{"formula": "OH on C(100)-(2×1):H with one H per dimer carbon", "case": "coverage 0.99 per nm², reacted: OH2 (with H from the surface, unbound)", "xc": "r2SCAN+rVV10", "length of the shortest adsorbate-to-surface O-H bond [angstrom]": 0.98}